Computed values

- Sr2Sc2O5 (#123): PBEsol elastic tensor component C33 163.9 GPa, elastic tensor component C44 45.04 GPa, Poisson's ratio (Voigt–Reuss–Hill average) 0.385
- ScPt5Si (P4/mmm): PBEsol elastic tensor component C33 351.5 GPa, elastic tensor component C44 94.39 GPa, Poisson's ratio (Voigt–Reuss–Hill average) 0.313, longitudinal sound speed in the polycrystalline material 4.718 km s⁻¹, transverse wave speed cT in a polycrystalline solid 2.459 km s⁻¹, Debye temperature ΘD from the average sound velocity 329.3 K
- BNbO4 (I-4): PBEsol elastic tensor component C33 157.6 GPa, elastic tensor component C44 44.70 GPa, Poisson's ratio (Voigt–Reuss–Hill average) 0.371, longitudinal sound speed in the polycrystalline material 8.187 km s⁻¹, transverse wave speed cT in a polycrystalline solid 3.705 km s⁻¹, Debye temperature ΘD from the average sound velocity 472.2 K
- BaSnSb2O8 (#164): PBEsol+D3(BJ) elastic tensor component C33 94.41 GPa, elastic tensor component C44 9.89 GPa, Poisson's ratio (Voigt–Reuss–Hill average) 0.368, longitudinal sound speed in the polycrystalline material 4.224 km s⁻¹, transverse wave speed cT in a polycrystalline solid 1.930 km s⁻¹, Debye temperature ΘD from the average sound velocity 250.4 K
- Sc3SbBi2 (P-3m1): LDA elastic tensor component C33 101.1 GPa, elastic tensor component C44 55.64 GPa, Poisson's ratio (Voigt–Reuss–Hill average) 0.287, longitudinal sound speed in the polycrystalline material 3.996 km s⁻¹, transverse wave speed cT in a polycrystalline solid 2.184 km s⁻¹, Debye temperature ΘD from the average sound velocity 248.8 K
- V2C (P-31m): SOGGA11 elastic tensor component C33 402.0 GPa, elastic tensor component C44 118.0 GPa, Poisson's ratio (Voigt–Reuss–Hill average) 0.272, longitudinal sound speed in the polycrystalline material 8.276 km s⁻¹, transverse wave speed cT in a polycrystalline solid 4.635 km s⁻¹, Debye temperature ΘD from the average sound velocity 682.5 K [experimental value: V2C (phase not stated): Debye temperature 490 K (calorimetric, low-temperature specific heat)]
- KRhTe2 (#166): PBEsol elastic tensor component C33 50.28 GPa, elastic tensor component C44 20.20 GPa, Poisson's ratio (Voigt–Reuss–Hill average) 0.277, longitudinal sound speed in the polycrystalline material 3.557 km s⁻¹, transverse wave speed cT in a polycrystalline solid 1.976 km s⁻¹, Debye temperature ΘD from the average sound velocity 217.3 K
- HfV2B6 (#191): HSE06 elastic tensor component C33 480.3 GPa, elastic tensor component C44 236.8 GPa, Poisson's ratio (Voigt–Reuss–Hill average) 0.164, longitudinal sound speed in the polycrystalline material 9.035 km s⁻¹, transverse wave speed cT in a polycrystalline solid 5.727 km s⁻¹, Debye temperature ΘD from the average sound velocity 921.6 K
- HgP2 (#164): rVV10 elastic tensor component C33 33.43 GPa, elastic tensor component C44 2.26 GPa, Poisson's ratio (Voigt–Reuss–Hill average) 0.308
- TaWMo2N4 (#164): PBEsol elastic tensor component C33 801.1 GPa, elastic tensor component C44 235.6 GPa, Poisson's ratio (Voigt–Reuss–Hill average) 0.248, longitudinal sound speed in the polycrystalline material 7.377 km s⁻¹, transverse wave speed cT in a polycrystalline solid 4.271 km s⁻¹, Debye temperature ΘD from the average sound velocity 654.2 K
- ordered Hf0.5Ti0.5SeTe (#164): optB88-vdW elastic tensor component C33 40.04 GPa, elastic tensor component C44 12.85 GPa, Poisson's ratio (Voigt–Reuss–Hill average) 0.236
- CaCdMgSi2 (#119): HSE06 elastic tensor component C33 126.4 GPa, elastic tensor component C44 29.55 GPa, Poisson's ratio (Voigt–Reuss–Hill average) 0.277
- Cs4TlCl5 (I4): PBEsol elastic tensor component C33 30.09 GPa, elastic tensor component C44 3.53 GPa, Poisson's ratio (Voigt–Reuss–Hill average) 0.308, longitudinal sound speed in the polycrystalline material 2.456 km s⁻¹, transverse wave speed cT in a polycrystalline solid 1.294 km s⁻¹, Debye temperature ΘD from the average sound velocity 126.8 K
- V2Pd3 (#139): PBEsol elastic tensor component C33 323.0 GPa, elastic tensor component C44 117.8 GPa, Poisson's ratio (Voigt–Reuss–Hill average) 0.309, longitudinal sound speed in the polycrystalline material 5.791 km s⁻¹, transverse wave speed cT in a polycrystalline solid 3.046 km s⁻¹, Debye temperature ΘD from the average sound velocity 422.8 K
- ordered Hf0.8Zr0.2S1.8Te0.2 (#156): rVV10 elastic tensor component C33 43.08 GPa, elastic tensor component C44 9.81 GPa, Poisson's ratio (Voigt–Reuss–Hill average) 0.241
- ScAu2AgGa2 (#164): PBEsol elastic tensor component C33 129.9 GPa, elastic tensor component C44 26.43 GPa, intraband plasma frequency ωp (isotropic average) 5.654 eV, ωp (basal plane) 5.486 eV, Drude ħω_p (c-axis component) 5.976 eV, bulk resistivity × MFP, directional mean 10.56 10⁻¹⁶ Ω m²
- In2GaAsBi2 (#119): PBEsol elastic tensor component C33 60.47 GPa, elastic tensor component C44 23.82 GPa, Poisson's ratio (Voigt–Reuss–Hill average) 0.314, longitudinal sound speed in the polycrystalline material 3.164 km s⁻¹, transverse wave speed cT in a polycrystalline solid 1.648 km s⁻¹, Debye temperature ΘD from the average sound velocity 172.1 K
- ordered In0.25Al0.75P0.75Sb0.25 (#156): LDA elastic tensor component C33 153.4 GPa, elastic tensor component C44 30.45 GPa, Poisson's ratio (Voigt–Reuss–Hill average) 0.278, Vickers hardness HV from an empirical formula 5.780 GPa, longitudinal sound speed in the polycrystalline material 5.813 km s⁻¹, transverse wave speed cT in a polycrystalline solid 3.225 km s⁻¹
- Hf2V3Cr (R-3m): PBEsol elastic tensor component C33 233.4 GPa, elastic tensor component C44 29.96 GPa, Poisson's ratio (Voigt–Reuss–Hill average) 0.405, longitudinal sound speed in the polycrystalline material 4.599 km s⁻¹, transverse wave speed cT in a polycrystalline solid 1.835 km s⁻¹, Debye temperature ΘD from the average sound velocity 249.1 K
- Hf2PtTe6 (#164): rVV10 elastic tensor component C33 38.66 GPa, elastic tensor component C44 15.43 GPa, Poisson's ratio (Voigt–Reuss–Hill average) 0.250
- BaRh2GeAs (#107): PBEsol elastic tensor component C33 85.03 GPa, elastic tensor component C44 39.38 GPa, Poisson's ratio (Voigt–Reuss–Hill average) 0.268, longitudinal sound speed in the polycrystalline material 4.189 km s⁻¹, transverse wave speed cT in a polycrystalline solid 2.359 km s⁻¹, Debye temperature ΘD from the average sound velocity 284.1 K
- K4TeSe (P4/mmm): HISS+SOC elastic tensor component C33 27.98 GPa, elastic tensor component C44 7.61 GPa, Poisson's ratio (Voigt–Reuss–Hill average) 0.278, longitudinal sound speed in the polycrystalline material 3.311 km s⁻¹, transverse wave speed cT in a polycrystalline solid 1.836 km s⁻¹, Debye temperature ΘD from the average sound velocity 175.7 K
- zinc metasilicate (ZnSiO3) (#155): PBEsol elastic tensor component C33 430.4 GPa, elastic tensor component C44 86.13 GPa, Poisson's ratio (Voigt–Reuss–Hill average) 0.332, longitudinal sound speed in the polycrystalline material 8.082 km s⁻¹, transverse wave speed cT in a polycrystalline solid 4.054 km s⁻¹, Debye temperature ΘD from the average sound velocity 653.9 K
- ZrV2Al2 (#127): PBEsol elastic tensor component C33 175.7 GPa, elastic tensor component C44 99.42 GPa, Poisson's ratio (Voigt–Reuss–Hill average) 0.292, longitudinal sound speed in the polycrystalline material 6.621 km s⁻¹, transverse wave speed cT in a polycrystalline solid 3.585 km s⁻¹, Debye temperature ΘD from the average sound velocity 474.2 K